Simulation summary

O8P2Rb3V [P-3m1, No. 164]
functional: r2SCAN+U shifted to the HSE06 gap
lowest photon energy with direct absorption coefficient α_dir ≥ 1 μm⁻¹: 3.27 eV
calculated absorption onset energy minus bandgap: 0.19 eV
lowest photon energy with direct absorption coefficient α_dir ≥ 10 μm⁻¹: 4.61 eV
α_dir(589 nm): 0.00 per μm
limiting efficiency of a 0.5-micrometre-thick solar cell based on the direct absorption spectrum: 1.2 %

Fe2GeO4 [I4_1/a, No. 88]
functional: HSE06 hybrid DFT
calculated electronic band gap: 2.14 eV
observed: Fe2GeO4 (spinel, Fd-3m): optical gap = 2.3 eV (single crystal, approximate, optical absorption edge)

AuSeTe [P2/c, No. 13]
functional: HSE06 hybrid DFT
calculated electronic band gap: 0.00 eV

Y6Pd5Cu [Cmmm]
functional: r2SCAN meta-GGA
lightness (L*): 75
redness (a*): 5
colour coordinate b*: 18
colour coordinate C* (CIELAB): 19

C9H14N4NiS4 [P-1, No. 2]
functional: HSE06 hybrid DFT
calculated smallest valence-to-conduction band separation at the same k-point: 3.37 eV
calculated band gap including spin-orbit coupling: 3.28 eV

Au2Mg2Y [P2_1/m, No. 11]
functional: r2SCAN meta-GGA
zz component of the Y electric-field-gradient tensor in its principal axis system: 3.06 ×10²¹ V/m²
yttrium electric field gradient (EFG) asymmetry parameter: 0.51

La2Se3 [Pnma]
functional: r2SCAN+rVV10
second-order elastic constant C44: 38.8 GPa
second-order elastic constant C55: 36.3 GPa
second-order elastic constant C66: 33.2 GPa

CuLaS2SrTe [Cmcm, No. 63]
functional: r2SCAN+rVV10
magnitude of e²qQ/h at the La site: 37.0 MHz
highest zero-field quadrupole resonance frequency of the La nuclei: 7.72 MHz
zz component of the Cu electric-field-gradient tensor in its principal axis system: 2.10 ×10²¹ V/m²
copper electric field gradient (EFG) asymmetry parameter: 0.71
magnitude of e²qQ/h at the Cu site: 11.2 MHz
highest zero-field quadrupole resonance frequency of the Cu nuclei: 6.05 MHz

MnRuPtZn [F-43m]
functional: r2SCAN meta-GGA
magnitude of the Mn spin magnetic moment with spin-orbit coupling: 3.63 Bohr magnetons

AlOs3Si2 [P4/mmm, No. 123]
functional: r2SCAN meta-GGA
average Bader volume of Os: 18.9 Å³
average Bader volume of Al: 4.1 Å³
average Bader volume of Si: 8.3 Å³

Cu4GaSi3Sr2 [P-4m2, No. 115]
functional: r2SCAN meta-GGA
DOS at EF: 0.39 per eV per atom

GaNb5Sb2 [I4/mcm, No. 140]
functional: r2SCAN meta-GGA
average volume per atom: 18.3 Å^3/atom

Hf2InTe4 [P2/m, No. 10]
functional: r2SCAN+rVV10
remark: metallic, and in good metals electrons carry most of the heat
Pugh's ratio B/G: 1.29
longitudinal wave speed cL: 2.81 km/s
transverse sound velocity: 1.74 km/s
average sound velocity: 1.92 km/s
T_Debye: 180 K
κ_min: 0.35 W/m·K

Al4Sr3 [Cmcm, No. 63]
functional: r2SCAN meta-GGA
real part of the dielectric function at 633 nm: -6.9
imaginary part of the dielectric constant at a wavelength of 633 nm: 17

Ag5AsCl2Se4 [Amm2, No. 38]
functional: r2SCAN+rVV10
average Bader volume of Ag: 20.7 Å³
average Bader volume of As: 17.9 Å³
average Bader volume of Se: 27.4 Å³
average Bader volume of Cl: 25.4 Å³

Pt3RhZn4 [P4/mmm, No. 123]
functional: r2SCAN meta-GGA
lightness (L*): 79
redness (a*): 1
colour coordinate b*: 4
colour coordinate C* (CIELAB): 4

LaAu2Al5 [Immm]
functional: r2SCAN meta-GGA
dNN(Au–Al): 2.50 Å
dNN(La–Au): 3.27 Å

ThCr2Si2-type Ir2Si2Sm
functional: r2SCAN meta-GGA
imaginary dielectric function ε2 (interband only) at 3 eV: 10
imaginary dielectric function ε2 (interband only) at 5 eV: 9.4

O8Pt3Sr2 [C2/m, No. 12]
functional: r2SCAN + spin-orbit coupling
spin splitting ΔEVB: 0.00 meV
valence-band spin-splitting strength αv: 0.00 eV Å
CB spin splitting: 0.00 meV
spin-splitting coefficient α for conduction electrons: 0.00 eV Å

O3PbZr [I4/mcm, No. 140]
functional: r2SCAN meta-GGA
average Bader volume of Pb: 20.5 Å³
average Bader volume of Zr: 9.8 Å³
average Bader volume of O: 13.5 Å³

PdSeTe2 [P-1, No. 2]
functional: r2SCAN+rVV10
average Bader volume of Pd: 18.4 Å³
average Bader volume of Te: 30.4 Å³
average Bader volume of Se: 30.4 Å³

CdH6IrTl [P312, No. 149]
functional: r2SCAN shifted to the HSE06 gap + spin-orbit coupling
long-wavelength refractive index: 2.35
high-frequency dielectric constant ε∞: 5.53
refractive index at 589 nm: 2.49
long-wavelength refractive-index anisotropy: 0.048
birefringence at 589 nm: 0.063
lowest photon energy with direct absorption coefficient α_dir ≥ 1 μm⁻¹: 3.41 eV

Al2Ga3Y2 [Cmcm, No. 63]
functional: r2SCAN meta-GGA
zz component of the Al electric-field-gradient tensor in its principal axis system: -1.53 ×10²¹ V/m²
aluminum electric field gradient (EFG) asymmetry parameter: 0.16
magnitude of e²qQ/h at the Al site: 5.42 MHz
highest zero-field quadrupole resonance frequency of the Al nuclei: 1.62 MHz

CrGeSe3 [P2_1/m, No. 11]
functional: r2SCAN+rVV10 shifted to the HSE06 gap
long-wavelength refractive index: 3.81
high-frequency dielectric constant ε∞: 14.5
refractive index at 589 nm: 5.19
long-wavelength refractive-index anisotropy: 0.392
birefringence at 589 nm: 2.356
lowest photon energy with direct absorption coefficient α_dir ≥ 1 μm⁻¹: 1.16 eV

AgBaF6 [P-1, No. 2]
functional: r2SCAN shifted to the HSE06 gap
long-wavelength refractive index: 1.92
high-frequency dielectric constant ε∞: 3.70
refractive index at 589 nm: 2.12
long-wavelength refractive-index anisotropy: 0.168
birefringence at 589 nm: 0.340
lowest photon energy with direct absorption coefficient α_dir ≥ 1 μm⁻¹: 2.26 eV

Te2W [Pmn2_1, No. 31]
functional: r2SCAN+rVV10
second-order elastic constant C44: 0.2 GPa
second-order elastic constant C55: 19.0 GPa
second-order elastic constant C66: 54.0 GPa

ZrGeTe3Se [Cmc21]
functional: HSE06 hybrid DFT
calculated smallest valence-to-conduction band separation at the same k-point: 1.07 eV
calculated band gap including spin-orbit coupling: 0.85 eV
calculated direct gap Eg,dir with spin-orbit coupling included: 0.99 eV

CIrMgNi2 [P4/mmm, No. 123]
functional: r2SCAN meta-GGA
calculated electronic band gap: 0.00 eV

CeInSn2Br8 [P2/m]
functional: r2SCAN+U
electron DOS effective mass: 10 m_e
effective density of states for electrons at T = 300 K: 7.9e+20 per cm³
splitting between the lowest CB and the next like-spin CB: 0.00 eV
energy separation to the opposite-spin conduction band minimum: 0.47 eV
effective hole mass: 0.88 m_e
valence-band density-of-states effective mass: 1.3 m_e

La2Pd5Zn12 [R-3m]
functional: r2SCAN meta-GGA
imaginary dielectric function ε2 (interband only) at 0.5 eV: 119
imaginary dielectric function ε2 (interband only) at 0.75 eV: 69
imaginary dielectric function ε2 (interband only) at 1 eV: 46
imaginary dielectric function ε2 (interband only) at 1.25 eV: 39
imaginary dielectric function ε2 (interband only) at 1.5 eV: 23
imaginary dielectric function ε2 (interband only) at 2 eV: 14

Al2BaSe4 [Cccm, No. 66]
functional: r2SCAN+rVV10
magnitude of e²qQ/h at the Al site: 2.66 MHz
highest zero-field quadrupole resonance frequency of the Al nuclei: 0.790 MHz

CoPdSb4 [P2/m]
functional: r2SCAN meta-GGA
volume-normalized absorption cross section of a small nanosphere in water (400–700 nm): 10 μm²/μm³
volume-normalized absorption cross section of a small nanosphere in water (700–1350 nm): 3.5 μm²/μm³